DFT results

Formula	System	Theory	Remark	Result
the CsCl-type IrAl(110) / 7 atomic planes of N-terminated rock-salt TaN(111) / CsCl-type IrAl(110) junction	listed from the bottom up, matched at 8:12:8 surface cells, strained by up to 3.2%, each crystal's close-packed rows turned from the last one's by 7° then 7°	r²SCAN	an idealized interface; a layer is distorted or partly rebuilt	interlayer spacing (between the lower IrAl and the TaN) 2.88 Å; shortest Al-N distance (between the lower IrAl and the TaN) 2.79 Å; shortest Ir-N distance (between the lower IrAl and the TaN) 3.38 Å
CsCl-type IrAl(110) / one sheet of graphene / CsCl-type IrAl(110) junction	listed from the bottom up, matched at 4:10:4 surface cells, strained by up to 1.4%, each crystal's close-packed rows turned from the last one's by 6° then 6°, taking the sheet's zigzag rows	r²SCAN+rVV10	an idealized interface	interlayer spacing (between the graphene and the upper IrAl) 3.57 Å; shortest C-Al distance (between the graphene and the upper IrAl) 3.49 Å; shortest C-Ir distance (between the graphene and the upper IrAl) 3.69 Å